DFT results

formula & system & theory & remark & harmonic vibrational frequency [cm-1] \\
\hline
alpha-cristobalite SiO2 (101) surface carrying 4.9 × 10¹⁴ single silanols/cm² & band of the O-H stretch of weakly hydrogen-bonded OH bonded to Si (the 2nd highest in wavenumber of 3 such; one mode per cell) at the reacting site after the step Hf-O-H* + HfCl4 → Hf-O-HfCl3* + HCl (earlier: HfCl4 binds at O-H and loses Cl as HCl, then H2O replaces the grafted group's Cl with OH, releasing HCl (three times)), 1.6 nm² cell & rev-vdW-DF2 & such values missed their lab check in r2SCAN+rVV10; the product may have lower forms & 3555 \\